Calculated properties

monoclinic HfZr7N8 (C2/m, No. 12) was studied in MACE-MPA-0 (machine-learned potential), where its formation energy per atom equals -1.76 eV per atom. tetragonal Zr2CO (P4/mmm, No. 123) was studied in r2SCAN, where its average volume per atom equals 12.5 Å³ per atom. Within SevenNet-l3i5+D3(BJ) (machine-learned potential), tetragonal Ge2CO2 (I-4m2, No. 119) (-0.5% biaxial strain in the (001) plane) (remark: doubtful: it relaxed to a cell whose proportions differ from the given one's by over 8%; without LO-TO splitting) is found to have a top zone-centre optical mode of 697 cm⁻¹. wurtzite SiGe was studied in Tersoff (force field), where its isotropic shear modulus μ (Hill approximation) equals 56.95 GPa, its VRH Young's modulus equals 140.1 GPa and its ΔE relative to Cm equals 0.32 meV/atom. Within r2SCAN, Cu4Al3 (C2/m) (+2% biaxial strain in the (001) plane) is found to have a unit-cell edge length a of 8.662 Å, a lattice parameter b of 2.793 Å, a c-axis length of 7.442 Å, a crystallographic density D_x of 6.183 g/cm3, a ⟨d_NN⟩ of 2.541 Å and a shortest bond length from Cu to its first coordination sphere of 2.520 Å. Experimentally, unstrained Cu4Al3 (ζ) has a density of 5.6 g/cm³. tetragonal La2Fe4Si3Sb (P4mm, No. 99) was studied in PBE, where its largest on-site spin moment equals 0.000 Bohr magnetons. L10 FePd (P4/mmm) was studied in PBEsol, where its average volume per atom equals 13.3 Å³ per atom. monoclinic Ni8GeSi7 (Cm, No. 8) was studied in RPBE, where its near-Fermi-level density of states (DOS, window half-width ≈ 0.4 eV) equals 0.297 states/eV per atom. Within HSE06@PBE, TlI (Fm-3m) is found to have a calculated E_gap of 2.47 eV. As measured, TlI (Cmcm) has a band gap of 2.8 eV. Within MACE-MPA-0 (machine-learned potential), cubic Fe3NiN (Pm-3m, No. 221) (-1.5% uniaxial strain along [110]) is found to have an average volume per atom of 10.5 Å³ per atom. Within PBE, orthorhombic TaNbV (Imma, No. 74) (-0.75% biaxial strain in the (001) plane) (remark: doubtful: the average over energy may be far from the value at the Fermi level itself, and can even change the other way) is found to have a near-Fermi-level density of states (DOS, window half-width ≈ 0.2 eV) of 0.989 states/eV per atom. Within PBE, tetragonal Ta2Ir3Pt3B2 (P4mm, No. 99) (on the lattice of Hf2Ir3Pt3B2) is found to have a ⟨d_NN⟩ of 2.217 Å and an average distance from the Ta site to its first coordination shell of 2.980 Å. Within mBJ, tetragonal Pb2ZrTiO6 (P4/mmm, No. 123) is found to have a calculated smallest valence-to-conduction band gap at the same k-point of 2.330 eV. tetragonal YNi9In2 (P4/mbm, No. 127) was studied in PBE, where its net magnetic moment μ equals 0.12 μ_B/atom. hexagonal Hf2ZrMoN4 (P-6m2, No. 187) (P-6m2 order with 14% unlike pairs) was studied in PBEsol, where its formation energy per atom equals -1.28 eV per atom. Within GFN1-xTB (tight binding), monoclinic GeSi3 (Pm, No. 6) (-1.5% biaxial strain in the (001) plane) is found to have a calculated smallest valence-to-conduction band gap at the same k-point of 0.248 eV.